DFT results

According to DFT-HSE06, BiMgRbCl6 (space group P312, #149) (at 4.5 GPa) has a calculated lowest direct bandgap of 4.929 eV and a median energy of optical transitions of 10.33 eV.
According to DFT-HSE06, TaSrNO2 (space group Pmc2_1, #26) (-1% uniaxial strain along [010]) has an average volume per atom of 13 Å³/atom.
According to DFT-PBEsol, an atomically thin sheet of ordered SnS1.5Se0.5 has an electron band mass of 0.35 m_0.
At the HSE06+D3(BJ) level, C12H11Cl3CoN6 (space group P-1, #2) shows a magnetization M of 0.1 Bohr magnetons per atom.